Calculated properties

With SG4, we obtain for Cu₂HgSiS₂Te₂ (Fmm2) an E_f of -0.18 eV/atom.
With M06-SX, we obtain for CsKNa₂Mg₄P₄ (I4mm) a computed electronic band gap of 1.86 eV.